HSE06@PBE run on ordered HfSnTe₀.₅S₁.₅Se₂, nanosheet, +2% biaxial strain in its plane finished: calculated bandgap = 0.90 eV
MACE-MPA-0 (machine-learned potential) run on ordered InP₀.₅Sb₀.₅ [P3m1], -1% biaxial strain in the (0001) plane finished: E_strain = 1.912 meV/atom, direction-averaged in-plane stress σ_ip (positive for tension) = -0.992 GPa
DFT (LDA) run on Si₃H, nanosheet, -1% biaxial strain in its plane (remark: without LO-TO splitting) finished: highest optical phonon frequency at Γ = 2103 cm⁻¹
DFT (PBEsol) run on BaSrTi2O6 [P4/mmm] finished: conduction-band effective mass = 0.55 m₀